Computed values

compound & case & theory & remark & result \\
\hline
Al$_{0.25}$Ga$_{0.75}$N grown pseudomorphically on GaN(0001) & interstitial H (charge -1; 4.8 Å into the Al0.25Ga0.75N from the interface at the Ga face (0001) of GaN; nearest its centre are H at 0.0 Å, Al at 1.8 Å and Ga at 1.8 Å) in a stack & PBEsol on HSE06 geometries & atoms' shifts narrowly missed their lab check; one small model of the interface; the alloy is an ordered stand-in & initial-state shift in the 2p binding energy of one aluminum atom caused by the defect centered 2.7 Å away -0.29 eV; defect-induced Ga 2p BE shift without final-state effects (mean of 2 atoms 3.7 Å from the defect center) -0.44 eV; initial-state shift in the 2p binding energy of one gallium atom caused by the defect centered 3.8 Å away -0.47 eV; initial-state shift in the 2p binding energy of one aluminum atom caused by the defect centered 3.8 Å away -0.43 eV \\
amorphous Al$_2$O$_3$/amorphous SiO$_2$ heterostructure & O vacancy (charge 0; 4.4 Å into the amorphous Al2O3 from the interface; nearest its centre are Al at 1.2 Å, Al at 1.6 Å and O at 2.2 Å) in a stack & PBEsol on HSE06 geometries & atoms' shifts narrowly missed their lab check; one small model of the interface; includes a wider rearrangement of the stack; atoms move off their sites & initial-state shift in the 2p binding energy of one aluminum atom caused by the defect centered 1.2 Å away 0.24 eV; initial-state shift in the 2p binding energy of one aluminum atom caused by the defect centered 1.6 Å away 0.04 eV; defect-induced initial-state O 1s binding-energy shift for one atom 2.2 Å from the defect center (lower-valued of 2 site types at that distance) -0.24 eV; defect-induced ΔE$_B$(O 1s) (initial state, one atom 2.2 Å from the defect center, higher of 2 distinct values there) 0.80 eV; initial-state shift in the 2p binding energy of one aluminum atom caused by the defect centered 2.2 Å away 0.46 eV; initial-state shift in the 1s binding energy of one oxygen atom caused by the defect centered 2.7 Å away 0.50 eV \\
amorphous Al$_2$O$_3$/amorphous InGaZnO$_4$ heterostructure & O vacancy with added Cl (charge +1; 5.2 Å into the amorphous Al2O3 from the interface; nearest its centre are Cl at 0.0 Å, Al at 2.3 Å and Al at 2.3 Å) in a stack & PBEsol on HSE06 geometries & atoms' shifts narrowly missed their lab check; one small model of the interface & defect-induced initial-state Al 2p binding-energy shift for one atom 2.3 Å from the defect center (lower-valued of 2 site types at that distance) 0.24 eV; defect-induced ΔE$_B$(Al 2p) (initial state, one atom 2.3 Å from the defect center, higher of 2 distinct values there) 0.74 eV; initial-state shift in the 2p binding energy of one aluminum atom caused by the defect centered 2.4 Å away 0.54 eV; initial-state shift in the 1s binding energy of one oxygen atom caused by the defect centered 2.6 Å away 0.22 eV; defect-induced initial-state O 1s binding-energy shift for one atom 2.8 Å from the defect center (lower-valued of 2 site types at that distance) 0.33 eV; defect-induced ΔE$_B$(O 1s) (initial state, one atom 2.8 Å from the defect center, higher of 2 distinct values there) 0.39 eV \\
Al2O3 on Al0.25Ga0.75N(0001) & O vacancy (charge +1; spin moment 1 μB; 3.2 Å into the amorphous Al2O3 from the interface at the N face (000-1) of Al0.25Ga0.75N; nearest its centre are Al at 1.9 Å, Al at 2.4 Å and O at 2.4 Å) in a stack & PBEsol on HSE06 geometries & atoms' shifts narrowly missed their lab check; one small model of the interface; the glass has partly ordered & initial-state shift in the 2p binding energy of one aluminum atom caused by the defect centered 1.9 Å away 0.55 eV; initial-state shift in the 2p binding energy of one aluminum atom caused by the defect centered 2.4 Å away 0.25 eV; initial-state shift in the 1s binding energy of one oxygen atom caused by the defect centered 2.4 Å away 0.64 eV; initial-state shift in the 2p binding energy of one aluminum atom caused by the defect centered 2.5 Å away 0.28 eV; initial-state shift in the 1s binding energy of one oxygen atom caused by the defect centered 2.6 Å away 0.68 eV; defect-induced initial-state O 1s binding-energy shift for one atom 2.7 Å from the defect center (lower-valued of 2 site types at that distance) 0.49 eV \\